DFT results

The recoil ejection of Zn from the surface of rearranged form of fluorinated wurtzite ZnO(10-10), with F (Zn launched straight out along the surface normal, 4×Zn-F + 1×Zn-O bonds, 1.34 Å under the highest atom, A = 1.34 nm², T = 0 K) was studied in r2SCAN meta-GGA (remark: not checked against measurements), where its unrelaxed removal energy of neutral Zn (all atoms fixed) equals 8.92 eV. The recoil ejection of HfF4 from the surface of rearranged form of fluorinated monoclinic HfO2(-111), with F, then modified (O replaced by 2 F: 4.6 per nm²) (HfF₄ with its shared ligands kicked outward normal to the surface, its Hf bonded to 2 surface F atoms and its F atoms making 2 bonds to surface Hf, Hf 1.26 Å under the uppermost atom, 1.31 nm², 0 K) was studied in HSE06 on r2SCAN geometries (remark: not checked against measurements), where its frozen-geometry removal energy E_rem of neutral HfF₄ equals 5.45 eV. The recoil ejection of F from the surface of Si(111), with one H on each top Si atom, then modified (added HF: 2.6 per nm²) (kick along the outward normal to the F atom, which has 1 F-Si bond to the surface and is outermost, 1.15 nm² cell at 0 K) was studied in PBEsol on r2SCAN geometries (remark: the same calculation in r2SCAN missed its lab check on differences between elements' cohesive energies), where its unrelaxed removal energy of neutral F (all atoms fixed) equals 7.07 eV. Within r2SCAN meta-GGA, the recoil ejection of F from the surface of GaN(0001) surface with F at three-quarter coverage with respect to the top Ga layer (F recoil perpendicular to and away from the surface, site 0.50 Å below the outermost atom, 2 F–Ga surface bonds, cell area 1.05 nm², 0 K) (remark: not checked against measurements) is found to have an unrelaxed removal energy of neutral F (all atoms fixed) of 5.91 eV. Within HSE06 on r2SCAN geometries, the recoil ejection of Cl from the surface of Cl-modified monolayer MoS₂ (2.9 Cl/nm²) (Cl recoil perpendicular to and away from the surface, site 4.29 Å below the outermost atom, 2 Cl–Mo surface bonds, cell area 1.40 nm², 0 K) (remark: not checked against measurements) is found to have an unrelaxed removal energy of neutral Cl (all atoms fixed) of 3.32 eV. The recoil ejection of Al from the surface of initially bare Al(110), then modified (added O: 6.7 per nm²) (kick along the outward normal to the Al atom, which has 7 Al-Al and 4 Al-O bonds to the surface and lies 1.75 Å below the highest atom, 0.90 nm² cell at 0 K) was studied in r2SCAN+rVV10 on r2SCAN geometries (remark: the same calculation in r2SCAN missed its lab check on differences between elements' cohesive energies), where its unrelaxed removal energy of neutral Al (all atoms fixed) equals 9.20 eV. Within r2SCAN meta-GGA, the recoil ejection of SiH from the surface of H-terminated Si₀.₅Ge₀.₅(100)-(2×1), one H per dimer atom, with added O at 1.6 nm⁻² (kick along the outward surface normal applied to SiH as a unit, 2 Si-Ge and 1 Si-O surface bonds, Si 1.36 Å beneath the topmost atom, 1.22 nm² supercell, T = 0 K) (remark: not checked against measurements) is found to have a frozen-geometry removal energy E_rem of neutral SiH of 8.14 eV. The recoil ejection of O from the surface of initially bare TiN(100), then modified (N replaced by 2 O: 8.4 per nm²) (kick along the outward normal to the O atom, which has 3 O-Ti bonds to the surface and lies 0.21 Å below the highest atom, 0.71 nm² cell at 0 K) was studied in PBEsol on r2SCAN geometries (remark: not checked against measurements), where its unrelaxed removal energy of neutral O (all atoms fixed) equals 9.60 eV. Within PBEsol on r2SCAN geometries, the recoil ejection of Mo from the surface of pristine Mo(100) after an uptake of 2.5 F atoms nm⁻² (Mo pushed directly away from the surface along its normal, 9 Mo-Mo and 1 Mo-F bonds holding it, 1.70 Å beneath the uppermost atom, 0.79 nm² cell at 0 K) (remark: the same calculation in r2SCAN missed its lab check on differences between elements' cohesive energies) is found to have an unrelaxed removal energy of neutral Mo (all atoms fixed) of 8.71 eV. The recoil ejection of CuH from the surface of pristine Cu(111) after an uptake of 18.2 H atoms nm⁻² (outward-normal kick to the whole CuH group incl. shared ligands, 9 Cu-Cu, 2 Cu-H and 2 H-Cu bonds to the surface, Cu 0.85 Å below the highest atom, 0.66 nm² cell, 0 K) was studied in r2SCAN+rVV10 on r2SCAN geometries (remark: the same calculation in r2SCAN missed its lab check on differences between elements' cohesive energies), where its frozen-geometry removal energy E_rem of neutral CuH equals 5.16 eV. Within PBEsol on r2SCAN geometries, the recoil ejection of F from the surface of monoclinic ZrO₂(1̄11), initially bare, with O replaced by 2 F at 0.8 per nm² (F recoil perpendicular to and away from the surface, site 0.18 Å below the outermost atom, 2 F–Zr surface bonds, cell area 1.33 nm², 0 K) (remark: not checked against measurements) is found to have an unrelaxed removal energy of neutral F (all atoms fixed) of 7.45 eV. Within r2SCAN+rVV10 on r2SCAN geometries, the recoil ejection of AlCl from the surface of Cl-modified α-Al₂O₃(0001) (O → 2 Cl, 5.1 nm⁻², from the bare surface) (kick along the outward normal to the group fragment of 1 Al and 1 Cl as a whole with ligands that it shared with its neighbours, which has 2 Al-O, 2 Al-Cl and 1 Cl-Al bonds to the surface and whose Al lies 4.32 Å below the highest atom, 1.37 nm² cell at 0 K) (remark: not checked against measurements) is found to have a frozen-atom removal energy (to take neutral fragment of 1 Al and 1 Cl far away with every atom frozen) of 10.92 eV. Within RPBE on r2SCAN geometries, the recoil ejection of Zn(OH2) from the surface of amorphous InGaZnO₄ bearing OH, reconstructed and then loaded with 5.2 HF per square nanometre (kick along the outward surface normal applied to Zn(OH₂) as a unit, 2 Zn-O and 2 Zn-F surface bonds, Zn 2.09 Å beneath the topmost atom, 1.16 nm² supercell, T = 0 K) (remark: not checked against measurements; a learned potential made the glass) is found to have a frozen-geometry removal energy E_rem of neutral Zn(OH₂) of 7.90 eV.